Computed values

Crystal, System, Functional, Remark, Result
amorphous SiO₂ with an OH coverage of 4.1 nm⁻², "etch step (*O)Si(OH)3 + H2O(g) → *OH + Si(OH)4(g) (H2O breaking the last Si-O back bond, with a neighbouring group of the surface as the proton's relay; once the site has reacted with 1 H2O), at a site where one Si atom starts bonded to O at 1.61, O at 1.62, O at 1.63, O at 1.64 Å, 1.45 nm² cell", HSE06-D3(BJ)//r2SCAN+rVV10, "not checked against measurements; one patch of a glass that a learned potential made; one site of one small amorphous model; the surface is metastable, as it has a lower form", "adsorption energy of the reactant in the initial state, negative when bound -0.74 eV"
"TiN(111) terminated by a full O layer occupying the next N lattice sites, with one O in three bearing H", "reaction O-H* + SiH3(NiPr2) → O-SiH3* + HNiPr2 (first ligand exchange), 0.93 nm² cell", r2SCAN+rVV10, not checked against measurements, "ΔE_ads before reaction (negative if bound) -0.97 eV; reaction energy ΔE, separated reactants → separated products -0.68 eV; energy of the separated products relative to the separated reactants, at the best site found -0.77 eV; reaction energy ΔE, separated reactants → adsorbed products (before desorption) -1.26 eV; desorption energy of the gas-phase product 0.58 eV"